DFT results

When interstitial P diffusion in 4H-SiC (path: the lowest for long-range travel within one plane, charge -1) is calculated with DD-r²SCAN (remark: a rival form or path lies close; not checked against measurements), the lowest eigenvalue of the saddle-point elastic dipole tensor relative to the orientation-averaged ground state (positive for lattice expansion) is -17.4 eV, the middle principal value of the elastic dipole difference between the transition state and the orientational average of the ground state, positive for expansion is -6.2 eV and the ΔP$_{max}$, largest principal elastic dipole of the transition state after subtracting the orientation-averaged ground-state dipole (positive for dilatation of the crystal) is 6.8 eV.

We ran DFT-r2SCAN on diffusion of Ga-site Ti via Ga vacancies in monoclinic Ga$_2$O$_3$ (path: the lowest for long-range travel along one line, charge -2) (remark: not checked against measurements) and found that its lowest eigenvalue of the saddle-point elastic dipole tensor relative to the orientation-averaged ground state (positive for lattice expansion) is -4.7 eV, its middle principal value of the elastic dipole difference between the transition state and the orientational average of the ground state, positive for expansion is 9.8 eV and its ΔP$_{max}$, largest principal elastic dipole of the transition state after subtracting the orientation-averaged ground-state dipole (positive for dilatation of the crystal) is 12.8 eV.

When Ga migration by the interstitial mechanism in HfZrO4 in Pc (an ordered alloy, path: the lowest for long-range travel along one line, charge +1) is calculated with DFT-PBEsol (remark: a rival form or path lies close; not checked against measurements), the lowest eigenvalue of the saddle-point elastic dipole tensor relative to the orientation-averaged ground state (positive for lattice expansion) is 3.6 eV, the middle principal value of the elastic dipole difference between the transition state and the orientational average of the ground state, positive for expansion is 14.1 eV and the ΔP$_{max}$, largest principal elastic dipole of the transition state after subtracting the orientation-averaged ground-state dipole (positive for dilatation of the crystal) is 15.5 eV.